Simulation summary

Within PBEsol on HSE06 geometries, a Fe interstitial in diamond cubic Si in #227 (charge 0, spin 1, about Td symmetry, nucleus: Si with 4 Si at 2.36 Å, 5.94 Å from the atom with the most spin, mean of 12 alike) (remark: the isotropic part lacks core polarization) is found to have an isotropic hyperfine constant a(²⁹Si) of 0.91 MHz and an anisotropic ²⁹Si hyperfine constant b (A∥ = a + 2b) of -0.18 MHz.